Computed values

1. InPuVCl6 (space group P-31c): r2SCAN+U formation energy from the elements -1.81 eV atom⁻¹
2. BaLaPd2As2 (space group No. 164): r²SCAN formation energy from the elements -1.26 eV atom⁻¹
3. La5AuZn2 (space group No. 140): r²SCAN formation energy from the elements -0.37 eV atom⁻¹
4. Dy2ZnS4 (space group No. 62): r²SCAN formation energy from the elements -1.98 eV atom⁻¹
5. bismuth triazide (space group No. 2): r2SCAN+rVV10 formation energy from the elements 0.53 eV atom⁻¹
6. Cs2LaBiS4 (space group No. 10): r2SCAN+rVV10 formation energy from the elements -1.56 eV atom⁻¹
7. Sr3Rh3Cu8 (space group Immm): r²SCAN formation energy from the elements -0.04 eV atom⁻¹
8. CaMgRhIn3 (space group No. 51): r²SCAN formation energy from the elements -0.55 eV atom⁻¹